First-principles data

Calculations on ordered In0.2Al0.8Sb (space group #82) with MACE-MPA-0 (machine-learned potential) yield an arithmetic mean of the Voigt and Reuss shear moduli of 22.88 GPa, an isotropic Young's modulus in the Voigt–Reuss–Hill (VRH) scheme of 59.47 GPa, an elastic stiffness c11 of 75.06 GPa, an elastic stiffness c12 of 33.95 GPa, an elastic stiffness c13 of 39.51 GPa and an elastic stiffness c33 of 68.68 GPa.